Simulation summary

Crystal  Symmetry  Theory  Result
Hf2Ru  P-3m1  DFT-LDA  density of states N(E) averaged over approximately E_F ± 0.2 eV 1.185 states/eV per atom
KTlH2F4  I422  DFT (PBEsol)  formation energy -2.02 eV per atom